First-principles data

Compound & Symmetry & Method & Remark & Electron effective mass [m0] \\
\hline
InBN2 & R3m & r²SCAN+SOC & - & 0.19 \\
TlGaO$_{2}$ & #99 & DFT (r2SCAN) & - & 0.26 \\
ordered Sn$_{0.25}$Ge$_{0.75}$Se$_{0.75}$Te$_{0.25}$ & #6 & DFT-PBE & doubtful & 0.25 \\
rutile ZnF$_{2}$ & - & DFT-PBE & - & 0.43 \\